| Crystal | Space group | Case | Method | Result | observed |
|---|---|---|---|---|---|
| ordered Cd₀.₅Zn₀.₅S₀.₅Se₀.₅ | P3m1 | - | PET-OMAD-S (machine-learned potential) | lowest optical-branch frequency at the BZ center (negative for an imaginary mode) 34.29 cm⁻¹ | - |
| AsBa₂S₆Ta | R3̄ | - | PET-OMat-S (machine-learned potential) | enthalpy of formation -1.15 eV per atom | - |
| BaTe₃Zr | P6₃/mmc | - | PBE | length of lattice vector a 7.790 Å; c lattice constant 6.638 Å; density ρ 5.819 g/cm³; mean nearest-neighbor separation 3.103 Å | - |
| CuPt-ordered Ga2PAs | R3m | - | r2SCAN+D4 | enthalpy of formation -0.48 eV per atom | - |
| CsPbBr3 | I4/mcm | - | PBE | density ρ 4.586 g/cm³; mean nearest-neighbor separation 3.176 Å; length of lattice vector a 8.316 Å; c lattice constant 12.14 Å; d_min(Pb–any atom) 3.028 Å | CsPbBr3 (orthorhombic, Pnma): density 4.87 g/cm³ (300 K) |
| HgPPt₅ | P4/mmm | +1.2% biaxial strain in the (001) plane | PBE | electronic DOS in a window of about ±0.2 eV centered on the Fermi energy 0.527 states/eV per atom; ΔE vs. the undeformed cell 4.787 meV per atom; mean in-plane stress (negative in compression) 3.528 GPa | - |
| BiS₄V | P6̄m2 | +2.4% uniaxial strain along [11-20] | LDA | net magnetic moment μ 0.09 μB/atom | - |
| Fe₂IrPd | P4/mmm | +0.8% biaxial strain in the (001) plane | PET-OMat-S (machine-learned potential) | volume 13.6 Å³/atom | - |